DFT results

PdPS (palladium phosphide sulfide) [Cmc2_1] by DFT (r2SCAN) → net magnetic moment μ 0.00 Bohr magnetons per atom
Mo2SeS3 [P2_1/m] by r2SCAN+rVV10 → net magnetic moment μ 0.00 Bohr magnetons per atom
AgAuSe [Cmcm] by r2SCAN+rVV10 → net magnetic moment μ 0.00 Bohr magnetons per atom
Mn4Rh5As [P4/m] by DFT (r2SCAN) → net magnetic moment μ 1.85 Bohr magnetons per atom
Mn2Ni2SbAs [I-42d] by DFT (r2SCAN) → net magnetic moment μ 1.34 Bohr magnetons per atom
ErIr2B2 [Fddd] by DFT (PBE) (remark: 4f moments left out) → net magnetic moment μ 0.00 Bohr magnetons per atom
BaPtGe3 [I4mm] by DFT (r2SCAN) → net magnetic moment μ 0.00 Bohr magnetons per atom
GeTa4O12 [I-4] by DFT (r2SCAN) → net magnetic moment μ 0.00 Bohr magnetons per atom
LiCuMnS2 [P2/m] by DFT (PBE) → net magnetic moment μ 0.00 Bohr magnetons per atom
Tl2PbCr2O8 [R-3m] by r2SCAN+rVV10 → net magnetic moment μ 0.00 Bohr magnetons per atom
Rb2OsO4 [P-62m] by hybrid DFT (HSE06) → net magnetic moment μ 0.00 Bohr magnetons per atom
Na2TiO3 [C2/m] by hybrid DFT (HSE06) → net magnetic moment μ 0.00 Bohr magnetons per atom
YTeCl [Pmmn] by r2SCAN+rVV10 → net magnetic moment μ 0.00 Bohr magnetons per atom
Ta2MoO8 [Cm] by DFT (r2SCAN) → net magnetic moment μ 0.00 Bohr magnetons per atom
LiSGaF (LiSrGaF6) by DFT (PBE) → net magnetic moment μ 0.00 Bohr magnetons per atom
LaCoAl2 [Cmcm] by DFT (r2SCAN) → net magnetic moment μ 0.00 Bohr magnetons per atom
Co9H [P6_3mc] by DFT (r2SCAN) → net magnetic moment μ 1.57 Bohr magnetons per atom
Li2NiHfO4 [I-4m2] by DFT (r2SCAN) → net magnetic moment μ 0.00 Bohr magnetons per atom
FeO2 (iron dioxide) [I4_1/amd] by r2SCAN+U → net magnetic moment μ 0.00 Bohr magnetons per atom
Rb2MgSiS4 [Fddd] by r2SCAN+rVV10 → net magnetic moment μ 0.00 Bohr magnetons per atom
MnTeO3 (manganese tellurite) [R-3] by r2SCAN+U → net magnetic moment μ 0.00 Bohr magnetons per atom
ZrTa2Os3Si3 [Ima2] by DFT (PBE) → net magnetic moment μ 0.00 Bohr magnetons per atom
Fe2O3 [P21/m] by r2SCAN+U → net magnetic moment μ 0.00 Bohr magnetons per atom; vs experiment: Fe2O3 (γ, defect spinel, Fd-3m): saturation moment per atom 0.5 μB
PdTeBr [P2_1/m] by r2SCAN+rVV10 → net magnetic moment μ 0.00 Bohr magnetons per atom